formula & space group & case & functional & density of electronic states g(E) within roughly 0.4 eV on either side of the Fermi level [states/eV per atom] & spin polarization near the Fermi level [%] & cell spin magnetic moment [Bohr magnetons] & maximum local spin moment [Bohr magnetons] \\
\hline
Co2Ga3 & P-3m1 & Hg substituting for Ga (11-fold site), 11.1% Hg & HSE06 & 0.209 & -3.70 & 7.956 & 1.732 \\